Computed values

r2SCAN+rVV10 gives a Zn (0001)/ruthenium diboride-type OsB₂ (110) stack a separation work of 1.94 J/m², a metal–substrate work of adhesion Wa (not exceeding 2σ_metal) of 1.15 J/m², a Young contact angle θY of 0 degrees and an interface spacing of 1.91 Å.
r2SCAN with HSE06 band edges gives HfMo2 on AlGaSb2(110) (remark: this method failed its lab check) a barrier height ΦBn of 0.19 eV and a barrier height ΦBp of 0.65 eV.
r2SCAN+rVV10 gives P-3m1 ZrTe2(0001) on P-3m1 CaMg2As2(0001) a minimum atom–atom distance between film and substrate of 2.90 Å and an interfacial dipole shift of 0.97 eV.
HSE06 with r2SCAN's spin-orbit shift gives the SnSe₂/MoS₂ vdW heterojunction a calculated bandgap of the bottom layer of 2.074 eV and a calculated bandgap of the top layer of 1.452 eV.
r2SCAN gives a-ZrO₂ with a largely disordered Ca₃Ru metal gate, with 4.5 interfacial O atoms per nm² (remark: a learned potential made the glass; this method failed its lab check) an effective work function (EWF) of 3.212 eV.
HSE06 + SOC gives the InAlAs (In fraction 0.4375)–GaAsSb (Sb fraction 0.875) heterointerface, strained to InP (001) an electron barrier from the first layer into the second layer of 0.203 eV, a hole barrier from the first layer into the second layer of -1.072 eV, a calculated bandgap of the first layer of 1.528 eV and a calculated bandgap of the second layer of 0.659 eV.
r2SCAN+rVV10 predicts that a Zr (0001)/trigonal boria-type B₂O₃ (011̄1) stack (remark: this method failed its lab check) has a separation work of 1.34 J/m², a metal–substrate work of adhesion Wa (not exceeding 2σ_metal) of 1.34 J/m² and a Young contact angle θY of 108 degrees.
r2SCAN+rVV10 predicts that a TiN (100)/ZnAl₂Se₄ (100) stack has a minimum atom–atom distance between film and substrate of 2.87 Å and an interfacial dipole shift of -1.29 eV.
r2SCAN+rVV10 with HSE06 band edges predicts that P4/mmm MnPt(110) on Fm-3m MnSe(100) (remark: this method failed a lab check: a barrier's change between two metals on one substrate) has a barrier height ΦBn of 1.41 eV and a barrier height ΦBp of 0.78 eV.
r2SCAN gives ScAg on an α-Ga₂O₃ (0001) substrate an interface energy E_int of -5.73 J/m².
r2SCAN+rVV10 gives a Pd (111)/ζ-Fe2N-type Mo₂C (110) stack a separation work of 4.18 J/m², a metal–substrate work of adhesion Wa (not exceeding 2σ_metal) of 3.78 J/m², a Young contact angle θY of 0 degrees and an interface spacing of 1.79 Å.
r2SCAN+rVV10 predicts that a SiO₂ (110) [I4̄2d]/CaCl₂ (010) stack has an ideal work of separation (W_sep) of 0.53 J/m², a minimum atom–atom distance between film and substrate of 2.05 Å and an interfacial dipole shift of -0.15 eV.
r2SCAN+rVV10 gives W(110) on LaAlO3(10−14) (rhombohedral perovskite structure) an interface spacing of 1.81 Å.
r2SCAN+rVV10 with HSE06 band edges predicts that Bi₂Ir₂O₇ (100) on top of NiSi₃P₄ (100) (remark: this method failed a lab check: a barrier's change between two metals on one substrate) has a barrier height ΦBn of 0.57 eV and a barrier height ΦBp of 0.35 eV.
r2SCAN+rVV10 predicts that an Al (110)/SrTl (110) stack has an ideal work of separation (W_sep) of 1.77 J/m², a minimum atom–atom distance between film and substrate of 2.88 Å and a contact potential of 1.13 eV.
r2SCAN+rVV10 with HSE06 band edges gives Ni₂Ge (101) on top of CuRhO₂ (101̄4) (remark: this method failed a lab check: a barrier's change between two metals on one substrate) a barrier height ΦBn of 1.33 eV and a barrier height ΦBp of 0.96 eV.
r2SCAN with hybrid band edges predicts that amorphous Zr0.6Si0.4O2 on GaN (remark: a learned potential made the glass) has a hole barrier from the semiconductor into the insulator of 1.496 eV.
r2SCAN with hybrid band edges gives GaN covered by a-La₀.₅Ta₀.₅O₁.₂₂N₀.₅₂ (remark: a learned potential made the glass; this method failed a lab check: barrier for electrons) an electron barrier from the semiconductor into the insulator of 1.099 eV.
r2SCAN gives Sn on a 3C-SiC (100) substrate an interface energy E_int of 1.60 J/m².
HSE06 + SOC predicts that the AlGaAs (Al fraction 0.9375)–In₀.₄₃₇₅Al₀.₀₆₂₅Ga₀.₅P heterointerface, strained to GaAs (001) has an electron barrier from the first layer into the second layer of 0.085 eV, a hole barrier from the first layer into the second layer of 0.005 eV, a calculated bandgap of the first layer of 1.968 eV and a calculated bandgap of the second layer of 2.058 eV.
r2SCAN+rVV10 gives a Cu (111)/CuAl2-type Mo₂B (101) stack a separation work of 3.74 J/m², a metal–substrate work of adhesion Wa (not exceeding 2σ_metal) of 3.71 J/m², a Young contact angle θY of 0 degrees and an interface spacing of 1.71 Å.
r2SCAN+rVV10 with HSE06 band edges gives WN (101̄0) on top of Ba₃P₁₄ (011) (remark: this method failed a lab check: a barrier's change between two metals on one substrate) a barrier height ΦBn of 1.31 eV and a barrier height ΦBp of 1.12 eV.
r2SCAN+rVV10 gives C2/m TiO(20-1) on Pm-3m SrMg(100) an ideal work of separation (W_sep) of 1.44 J/m², a minimum atom–atom distance between film and substrate of 2.09 Å and a contact potential of -0.61 eV.
r2SCAN+rVV10 with HSE06 band edges gives Ga(010) on ZrO2(001) (baddeleyite structure) a barrier height ΦBn of 0.96 eV.
r2SCAN gives a-SiO₂ with a CuIr metal gate (remark: a learned potential made the glass) an effective work function (EWF) of 4.227 eV, a work function of the separated electrode of 4.398 eV and an unrelaxed Wad of 0.724 J/m².
r2SCAN+rVV10 with HSE06 band edges predicts that the hexagonal CuI (112̄0)/BiGaO₃ (100) heterointerface has a hole barrier from the film into the substrate of 2.19 eV and an electron barrier from the substrate into the film of 1.84 eV.
r2SCAN predicts that HfC on a BP (001) substrate has an interface energy E_int of 1.42 J/m².
r2SCAN+rVV10 gives a Cu (111)/Sr₃GaN₃ (0001) stack a minimum atom–atom distance between film and substrate of 2.10 Å and an interfacial dipole shift of 2.49 eV.
r2SCAN gives IrSi on an AlGaSb₂ (001) substrate an interface energy E_int of 0.71 J/m².
r2SCAN gives a-HfO₂ with a Ru₃Ti metal gate (remark: a learned potential made the glass; this method failed a lab check: effective work function on HfO₂) an effective work function (EWF) of 4.098 eV.
r2SCAN+rVV10 with HSE06 band edges gives Pm-3n V3Sb(110) on P-4m2 InGaAs2(100) [zincblende (110)] (remark: this method failed a lab check: a barrier's change between two metals on one substrate) a barrier height ΦBn of -0.09 eV and a barrier height ΦBp of 0.65 eV.
r2SCAN+rVV10 with HSE06 band edges gives the BiI₃ (011̄2)/BaSrTi₂O₆ (110) [perovskite (100)] heterointerface a hole barrier from the film into the substrate of 1.72 eV.